Calculations on La4ZrN5 (I4) with r²SCAN yield an unscreened plasma energy of the conduction electrons of 2.80 eV, a smallest principal Drude plasma energy ħω_p of 2.59 eV, a lowest plasmon energy of 1.19 eV, an optical transparency window width ΔE above the plasmon of 0.64 eV, an α<sub>s</sub> (opaque sample) of 71 % and a visible light transmittance of a 10 nm film of 69 %.

With r²SCAN, we obtain for YRh3In2 (P-3m1) an unscreened plasma energy of the conduction electrons of 2.93 eV, a smallest principal Drude plasma energy ħω_p of 2.19 eV, a lowest plasmon energy of 13.29 eV, an α<sub>s</sub> (opaque sample) of 46 %, a visible light transmittance of a 10 nm film of 27 % and a spectral extent of optical hyperbolicity of 0.00 eV.